Calculations on a (101) slab of Cu2GaLa2 [P4/mbm, no. 127] (3.5 Å thick) with PBEsol yield a work function of 2.68 eV.
Calculations on a neutral vacancy on the Te sublattice (site 1 of 3) in Pb7S3SeTe3 [Cm, no. 8] (pure-element reservoirs, 42-atom supercell) with MACE-MPA-0 (machine-learned potential) yield a defect formation energy of 1.38 eV.
With r2SCAN, we obtain for Ge substituting for Ga (site 4 of 4) in HgGa4Sb4Se [R3m] (1 in 16) a lattice constant a of 4.358 Å, a lattice constant c of 53.27 Å, a mean distance from the doped site to its 4 nearest neighbours of 2.703 Å and a change in volume per atom of 0.895 %.
With LDA, we obtain for a Rh substitutional on Cu (next to 6 Ag and 6 Cu) in Ag3Al2Cu2 [R3m, no. 160] (site fraction 1/8) a density of states within about 0.4 eV of the Fermi level of 0.323 states/eV per atom.
Calculations on Co3Ni8 [C2/m] with r2SCAN yield a density of states within about 0.4 eV of the Fermi level of 0.969 states/eV per atom, a spin polarisation near the Fermi level of -71.87 %, a shear modulus (Hill average) of 101.3 GPa, a Young's modulus (Hill average) of 263.6 GPa, a largest spin moment on one atom of 1.991 μB and a Poisson's ratio (Hill average) of 0.301.
With DD-RSH-CAM, we obtain for Cs4Cu2SbBi [Amm2] a theoretical widest gap near the Fermi level of 1.932 eV and a theoretical gap between filled and empty levels of 1.932 eV.
With PBEsol, we obtain for Mg4N8Ta3Ti [R-3m, no. 166] a density of states within about 0.4 eV of the Fermi level of 0.268 states/eV per atom.
With MACE-MPA-0 (machine-learned potential), we obtain for RhGa4Al [I4/mcm] an elastic constant C44 of 28.66 GPa and a Poisson's ratio (Hill average) of 0.300.
With r2SCAN, we obtain for a neutral H interstitial in AlFe8 [I4/mmm, no. 139] (27-atom supercell) a largest shift of a host atom of 0.090 Å.
With HSE06, we obtain for Sc4ZrAg [P4/mmm] a density of states within about 0.2 eV of the Fermi level of 0.909 states/eV per atom.
Calculations on a neutral N-on-Ag antisite in AgMn3N [P-4m2, no. 115] (30-atom supercell) with PBEsol yield a density of states within about 0.4 eV of the Fermi level of 0.794 states/eV per atom, a spin polarisation near the Fermi level of 2.01 %, a net spin moment of the cell of 0.722 μB and a largest spin moment on one atom of 2.760 μB.
Calculations on a (010) slab of NaO [Immm, no. 71] (4.8 Å thick) with CHGNet 0.3.0 (machine-learned potential) yield a surface energy of 0.29 J/m2.